Within HSE06 + one-dimensional multiphonon theory, interstitial F in InGaZnO4 (space group P2/m) (with its cations ordered, net spin 1 μB at charge 0 and 0 μB at charge -1) (remark: the carrier changes its orbital on the way; one vibration describes it poorly; other routes probably dominate; such values missed their lab check badly, and real capture can be far faster) is found to have a direct multiphonon-emission cross section for conduction-band electron capture at 300 K, q = 0 of 5.7e-17 cm², a direct multiphonon-emission cross section for conduction-band electron capture at 150 K, q = 0 of 8.8e-17 cm², a direct multiphonon-emission cross section for conduction-band electron capture at 450 K, q = 0 of 4.2e-17 cm², a Cn (300 K, direct multiphonon capture, defect charge q = 0 before capture) of 1.3e-09 cm³/s and a thermal activation energy of σn near 300 K, electron capture at q = 0 of -0.02 eV.